CsMgH₃ (space group No. 166) | DFT-r2SCAN | volume: 16.6 Å³ per atom